## Sr2HfTiO6 (I4/m), +4.5% shear strain between [001] and [110]
MACE-MPA-0 (machine-learned potential) results
strain energy: 6.738 meV/atom
τ: 4.120 GPa

## orthorhombic SnMoV2 (Ama2, no. 40), +0.75% equibiaxial strain in (010)
r²SCAN results
maximum distance from Sn to its first-shell neighbors: 2.841 angstrom
relative change in the (010) interplanar spacing: -0.714 %

## CoPd5 (Cmmm), at 5 GPa
r²SCAN-L results
total magnetic moment per atom: 0.6 μB per atom

## tetragonal Mo5Ge3 (I4/mcm, no. 140), +1.5% [001] uniaxial strain
r²SCAN results
a-axis length: 9.811 angstrom
c-axis lattice parameter: 5.033 angstrom
density: 9.565 g/cc
mean nearest-neighbour distance: 2.562 angstrom
smallest first-neighbour distance of germanium: 2.516 angstrom
maximum distance from Ge to its first-shell neighbors: 2.852 angstrom
measured: unstrained Mo5Ge3 (W5Si3 type, I4/mcm): a = 9.837, c = 4.973 Å